Formula	System	Theory	Remark	Result
hydroxylated anatase TiO2(001), with 4.7 terminal OH per nm²	Ti atom (in C3H8O2Ti; bonded to 2 O, and to 2 O of the surface) of the adsorbed product of the step (O)2Ti(OiPr)2* + H2O → (O)2Ti(OH)(OiPr)* + iPrOH (earlier: Ti(OiPr)4 binds at O-H and loses OiPr as iPrOH, then the grafted group loses OiPr as iPrOH to another O-H), coverage 0.78 per nm²	PBEsol ΔSCF on r2SCAN+rVV10 geometries	not checked against measurements; the real surface's full reconstruction is left out; the product may have lower forms; less sure for a transition metal in a compound	core-level Ti 2p3/2 binding-energy shift (relative to Ti bonded to 4 O in gaseous Ti(OiPr)4) 0.44 eV
clean (100) surface of TiN	Ti atom (in C9H21O3Ti; bonded to 3 O, and to N of the surface) of the adsorbed product of the step Ti(OiPr)4 → Ti(OiPr)3* + OiPr*, at a coverage of 0.86/nm²	r2SCAN ΔSCF on r2SCAN+rVV10 geometries	its lab check passed, but had no case like this; not fully relaxed in its magnetic state; the product may have lower forms; less sure for a transition metal in a compound	core-level Ti 2p3/2 binding-energy shift (relative to the substrate's own line) -0.02 eV; initial-state part of the Ti 2p3/2 shift (relative to the substrate's own line) 0.05 eV; final-state (screening) part of the Ti 2p3/2 shift (relative to the substrate's own line) -0.07 eV